Calculated properties

formula, space group, system, theory, remark, result
Mg cluster with 6 atoms on Ir(111), -, unreacted on the surface, DFT (PBEsol), the same calculation in r2SCAN+rVV10 missed its lab check, energy of the heaped or upright form less the flat-lying form 1.26 eV
the reaction SiH2I2* → SiHI2* + H* on Co/Si-terminated CoSi(100) precovered with 2.6 acac per nm², -, "1.56 nm² cell, acac: acetylacetonate", rev-vdW-DF2, this method missed its lab check on clean surfaces' barriers; the clean surface's cell may differ in width; the clean surface's value is doubtful, "energy of the transition state less that on the clean surface, both relative to the gas 0.98 eV"
pristine copper (111) substrate, -, "Cl atom (in AlCl2; bonded to Al) of the adsorbed product of the step AlCl3 → AlCl2* + Cl*, θ = 1.14 nm⁻²", RPBE ΔSCF on r2SCAN+rVV10 geometries, not checked against measurements; the product may have lower forms, "core-level Cl 2p3/2 binding-energy shift (relative to Cl bonded to Al in gaseous AlCl3, after adding the adsorbate-free surface's work function) -3.06 eV"
amorphous InZnO_x (In/Zn = 1/1), -, "O atom (bonded to 2 In and 2 Zn at 1.98 to 2.19 Å), pristine structure from quench run 6", LAK on r2SCAN geometries, such values missed their lab check; a learned potential made the glass, quadrupole coupling C_Q of ¹⁷O 2.58 MHz
gas-phase silylation YCp3 + SiH4 → Y(SiH3)Cp2 + CpH, -, -, transition-state theory with Eckart tunneling on r2SCAN-D4//ωB97X-D3(BJ), not checked against measurements, "log10 of the rate constant in cm³ molecule⁻¹ s⁻¹ (100 °C, high-pressure limit) -28.3; log10 of the rate constant in cm³ molecule⁻¹ s⁻¹ (200 °C, high-pressure limit) -24.3; log10 of the rate constant in cm³ molecule⁻¹ s⁻¹ (300 °C, high-pressure limit) -22.2; log10 of the rate constant in cm³ molecule⁻¹ s⁻¹ (400 °C, high-pressure limit) -20.8"
gas-phase abstraction Rh(EtCp)(CO)2 + F → Rh(cyclo[C(CH2CH2)CHCHCHCH])(CO)2 + HF, -, -, ωB97X-D3(BJ), -, C-H distance (reacting bond in the first reactant) 1.10 Å; C-H Mayer bond order (reacting bond in the first reactant) 0.97; Hirshfeld charge on the Rh in the first reactant 0.21 e; Hirshfeld charge on the C at the reaction site in the first reactant -0.12 e
beta-Si3N4, P63/m, "P on Si's site next to interstitial O, net spin 0 μB at charge +1 and 1 μB at charge 0, in a metastable form at charge +1", DFT (r2SCAN), it has rearranged away from the named sites; the pair isn't bound at some charges; one charge would lose its carrier to a band; this method missed its lab check, transition level above valence band (+1/0) -0.32 eV; transition level below conduction band (+1/0) 5.31 eV
H_i near the Al2O3/InP(001) interface with In termination, -, "6.1 Å into the InP from interface 2, the lower cation-terminated (001) face of InP against Al2O3, bonded to 1 P at charge +1, bonded to 1 In at charge -1", DFT (r2SCAN), one site in one model; one charge is only metastable; its depth differs with its charge; the same calculation in HSE06 missed its lab check, transition level above valence band of InP (+1/-1) 1.01 eV
orthorhombic (Pca2_1) Hf0.5Zr0.5O2(001) ferroelectric capacitor with Ti-terminated TiN(111) electrodes at zero bias, -, "8 cation planes thick, ordered alloy, rock-salt TiN strained to fit the film, abrupt single-domain model, polarization counted from cubic fluorite, with Zr in place of all the outermost cations at its top interface", RPBE on r2SCAN+rVV10 geometries, "not checked against measurements; electrons in the film probably pin an interface's barrier; such voltages were far off in lab checks, mostly with the wrong sign", "built-in voltage (top electron barrier minus bottom, at zero displacement field) 0.07 V"
gaseous MgS, -, name: magnesium monosulfide, G0W0@ωB97X-D3(BJ)//ωB97X-D3(BJ), not checked against measurements, "binding energy of occupied level 2 (counted from the highest, with levels of like energy grouped) 9.2 eV; binding energy of occupied level 3 (counted from the highest, with levels of like energy grouped) 18.3 eV"
rock-salt magnesium oxide, -, "Mg vacancy paired with Mg-site Ga (VMg–GaMg), charge +1, spin 1, about C2v symmetry, nucleus: O with 5 Mg at 2.14 to 2.23 Å, with the most spin, mean of 2 alike", DD-PBE0 on HSE06 geometries, -, isotropic ¹⁷O hyperfine coupling a -26.3 MHz; axial ¹⁷O hyperfine coupling b (A∥ = a + 2b) -62.9 MHz; quadrupole coupling eQVzz/h of ¹⁷O -16.0 MHz; net spin on the atom (in its Voronoi cell) 0.857 electrons
pristine Au(111) slab, -, "band of the rock of CH3 bonded to N (the highest in wavenumber of 4 such; one mode per cell) at the reacting site after the step SiMe3(NMe2) → SiMe3* + NMe2*, 1.2 nm² supercell", r2SCAN+rVV10, such values missed their lab check in r2SCAN+rVV10; the real surface's full reconstruction is left out; the product may have lower forms, harmonic wavenumber 1201 cm-1; harmonic wavenumber with D in place of H 1042 cm-1
cubic platinum dialuminide, Fm-3m, "Ag dissolved, chemical potentials bounded by the elemental phases or spontaneous vacancy formation, competing compounds not considered", PBEsol on r2SCAN geometries, the same calculation in r2SCAN missed its lab check, "equilibrium activation energy of diffusion by Al vacancies, from its most stable site (Pt-rich) 2.09 eV; equilibrium activation energy of diffusion by Al vacancies, from its most stable site (Al-rich) 5.15 eV"
polar o-phase (Pca21) Hf0.5Zr0.5O2 (001) film with 6 layers of metal ions and vacuum on both sides, -, "c is the polar axis, cation planes alternate between Hf and Zr, top and bottom surfaces each gain 2 H2O per cell (26 Å²), face names follow the as-cut polarization", PBEsol on r2SCAN+rVV10 geometries, "not checked against measurements; the film left that phase as it relaxed, and what it became depends on the search", "excess energy per surface area (mean of both faces, relative to the crystal and free H2O at 0 K) -0.246 J/m²; energy relative to the bulk monoclinic (P21/c) phase and free H2O at 0 K -11.9 meV per cation"
transition state for diffusion of O into the TiN(100) surface, -, "weakest-bound O_ads of 4 per cell (5.6 atoms nm⁻²), between its minimum-energy sites on the surface and in the first 2.15 Å below, coadsorbates staying on the surface", rev-vdW-DF2, -, vibrational frequency of O in the fixed host (lower of two modes across the path) 474 cm⁻¹; vibrational frequency of O in the fixed host (higher of two modes across the path) 631 cm⁻¹
amorphous GaZnO_x (Ga/Zn = 1/5), -, "Zn atom (with a share of the trapped electrons; neighbours O at 1.93, 1.97 and 2.16 Å; nearest metal Zn at 2.38 Å; 1.95 Å from the defect) at an O vacancy (charge 0; the missing O was bonded to 5 Zn; nearest metals Zn at 1.9 Å, Zn at 2.0 Å, Zn at 2.1 Å, Zn at 2.4 Å and Zn at 2.6 Å)", LAK on r2SCAN geometries, such values missed their lab check; a learned potential made the glass, quadrupole coupling C_Q of ⁶⁷Zn 23.4 MHz; field-gradient asymmetry η 0.47
interstitial Ta in a-SiN:H with 20 at.% H, -, "q = +3, midgap Fermi level, mean over the most stable site in each supercell", DD-PBE0 on r2SCAN geometries, not checked against measurements; the glass is a bond-switching model; the glass settled further in some cells, solution energy (against a free Ta atom) -3.19 eV
perovskite SrZrO3 with 2 Ta substituting for Zr and 1 Sr vacancy per 8 formula units, -, "lowest-energy config. found, stress = 0, SG P1, pseudocubic a ≤ b ≤ c, single domain, 0 K, const. strain", DFT (LDA), "the same calculation in r2SCAN+rVV10 missed its lab check; the cell is polar, so this may be a frozen ferroelectric's response", lowest principal static permittivity 34.3; middle principal static permittivity 40.6; highest principal static permittivity 41.4
Mo_W substitutional defect at the (114) symmetric [1-10]-tilt grain boundary in C11b WSi2, -, "solute on the W site 0.6 Å away from the interface plane, boundary area of 0.82 nm² per solute atom", DFT (r2SCAN), not checked against measurements, segregation energy from a substitutional site in bulk WSi2 (negative if bound) 0.00 eV
protonolysis reaction TaH3I2(g) + H2(g) → TaH4I(g) + HI(g), -, -, collision-limit rate theory on ωB97M-V//ωB97X-D3(BJ), "this method missed its lab check on rates; no saddle was found, and the real rate may be far lower", "log10 of an upper bound on the rate constant in cm³ molecule⁻¹ s⁻¹ (100 °C, high-pressure limit) -32.1; log10 of an upper bound on the rate constant in cm³ molecule⁻¹ s⁻¹ (200 °C, high-pressure limit) -27.0; log10 of an upper bound on the rate constant in cm³ molecule⁻¹ s⁻¹ (300 °C, high-pressure limit) -23.6; log10 of an upper bound on the rate constant in cm³ molecule⁻¹ s⁻¹ (400 °C, high-pressure limit) -21.3"
ZB gallium arsenide, -, "Ga-site Mo (MoGa), μ_tot(q = 0) = 1 μB, μ_tot(q = -1) = 0 μB", hybrid DFT (HSE06), the spin is unsure; such values missed their lab check, emission width at 0 K (hole capture at charge -1) 0.09 eV
orthorhombic (Pca2_1) HfO2(001) ferroelectric capacitor with C-terminated TiC(111) electrodes at zero bias, -, "8 cation planes thick, rock-salt TiC strained to fit the film, single domain, polarization counted from cubic fluorite", PBEsol on r2SCAN+rVV10 geometries, the same calculation in r2SCAN+rVV10 missed its lab check; an electrode reconstructed; an interface reacted; includes any change in the interface's bonding, change in the electron barrier on polarization switching (pointing away from the electrode minus toward it) -1.13 eV
an α-In2Se3-type monolayer of AlInS2Se (S-Al-Se-In-S from the bottom), -, "the polar form is the one with its fourfold metal below, uniform polarization reversal at fixed lattice, starting with the fourfold metal below and sixfold above, s is the path length over all atoms", r2SCAN+rVV10, not checked against measurements, energy relative to the start at s = 4.7 Å 148.7 meV per 5-atom cell
Ge dangling bond (backed by two Si and one Ge) with N in place of the Ge near the interface of SiO2 on relaxed Si0.5Ge0.5(001), -, "Si0.5Ge0.5 side of interface 1, d = 1.4 Å", DFT (r2SCAN), one site in one model; shallow levels aren't counted, stable charge across the gap of Si0.5Ge0.5 0.00 e
the second transition state in the aqueous cleavage of the Ge-Si bond of Ge(OH)F2-SiH3 (a cluster model of SiGe) by HF2⁻, -, "3 further explicit waters, etchant at 1 mol/L, associative path; at this point: Ge-F forms and H transfer", ωB97M-V/SMD//B3LYP-D4, -, Ge-Si Wiberg bond order (bond to the leaving group) 0.89; intrinsic atomic orbital charge on the central Ge 1.43 e; intrinsic atomic orbital charge on the leaving Si 0.39 e; Ge-F Wiberg bond order (forming bond) 0.23
an Al vacancy near the interface of pseudomorphic Al0.25Ga0.75N on GaN(0001), -, "3.5 Å into the Al0.25Ga0.75N from interface 2, the N face, (000-1), of GaN against Al0.25Ga0.75N, at a site bonded to 4 N", hybrid DFT (HSE06), one site in one model; the defect moves or rebonds away from this site; this method missed its lab check, transition level above valence band of GaN (+4/+3) 0.01 eV; transition level below conduction band of GaN (+4/+3) 3.20 eV; transition level above valence band of Al0.25Ga0.75N (+4/+3) 0.26 eV; transition level below conduction band of Al0.25Ga0.75N (+4/+3) 3.46 eV; transition level above valence band of GaN (+3/0) 0.83 eV; transition level below conduction band of GaN (+3/0) 2.38 eV
Ge on Si's site near the interface of pseudomorphic Si0.75Ge0.25 on Si(001), -, "site with 4 bonded Si neighbours, 0.7 Å into Si from interface 1", HISS, one site in one model; shallow levels aren't counted, stable charge across the gap of Si0.75Ge0.25 0.00 e
[TiO(C2H4O2)(H2O)4]^2+ + C2H4O2 <=> [TiO(C2H4O2)2(H2O)3]^2+ + H2O (aqueous), -, "ligand, in any protonation state: acetate", PBE0-D3(BJ)/SMD//B3LYP-D4 with no outer waters, "not checked against measurements, and ωB97M-V/SMD's mean absolute error on binding constants is 9.3 log units", log10 of the equilibrium constant at 25 °C -2.3
a-In2O3, -, "O atom (bonded to 3 In; 2.83 Å from the defect) at an O vacancy holding one H (charge +1; as H on metal; the missing O was bonded to 4 In; nearest metals In at 2.1 Å, In at 2.1 Å, In at 2.4 Å, In at 2.5 Å and In at 3.5 Å)", DFT (r2SCAN), "not checked against measurements; a learned potential made the glass; without the cell's charged background, about 0.2 eV higher per unit of positive charge; with the core hole its sign may differ", initial-state O 1s binding-energy shift (relative to its element's mean in the defect-free film) -0.21 eV; initial-state O 1s binding-energy shift (relative to the same atom without the defect) 0.21 eV
zircon-type hafnium silicate, -, Hf-site Re (ReHf), hybrid DFT (HSE06), -, highest stable charge 3 e
adlayer of Cp on Al/Cu-terminated θ-CuAl2(101), -, 1.88 nm² surface supercell, rev-vdW-DF2, -, work function (2.1 per nm²) 4.15 eV; mean Bader charge per adsorbate (2.1 per nm²) -0.64 e; work function (3.2 per nm²) 4.26 eV; mean Bader charge per adsorbate (3.2 per nm²) -0.67 e; work function (4.3 per nm²) 4.24 eV; mean Bader charge per adsorbate (4.3 per nm²) -0.67 e
near-interface As_Si defect on a Si DB site (three N neighbors) in the SiO2/Si3N4 stack, -, "a-Si3N4 side of interface 1, d = 6.8 Å", hybrid DFT (HSE06), one site in one model, "net spin moment (charge state 0) 0.00 μB; length of the As atom's shortest bond, to N (charge state 0) 1.874 Å; intrinsic atomic orbital (IAO) charge of the As atom (charge state 0) 0.99 e"